Within r²SCAN+rVV10//rev-vdW-DF2, Al(CH3CH(CH2)CH3)2(acac) adsorbed on Al/Ni-terminated NiAl(110) (acac: acetylacetonate) (remark: the same calculation in rev-vdW-DF2 missed its lab check on binding energies) is found to have an adsorption Gibbs free energy ΔG$_{ads}$(T, p) at T = 200 °C and p = 10 Pa, harmonic approximation of 0.22 eV, an adsorption Gibbs free energy ΔG$_{ads}$(T, p) at T = 300 °C and p = 10 Pa, harmonic approximation of 0.57 eV and an adsorption Gibbs free energy ΔG$_{ads}$(T, p) at T = 400 °C and p = 10 Pa, harmonic approximation of 0.93 eV.